CsNi25Sn5Te10 (P4/m); r²SCAN+rVV10; volume: 21 Å³ per atom